First-principles data

Q: What does DFT-PBEsol give for CdNdPd in P-62m?
A: The theoretical VBM–CBM gap is 0.00 eV.

Q: What does DFT (r2SCAN) give for Cd3Hg2S2Te3 in Cm (+1.5% biaxial strain in the (001) plane) (remark: doubtful: it includes the strain energy of another functional's geometry)?
A: The energy relative to the unstrained structure is -4.119 meV atom⁻¹.

Q: What does DFT (r2SCAN) give for Ba2HfPbO6 in P4/mmm?
A: The cell volume per atom is 15.1 Å^3/atom.

Q: What does HSEsol give for In5PAs4 in Cm (-4.5% biaxial strain in the (001) plane)?
A: The theoretical VBM–CBM gap is 0.52 eV.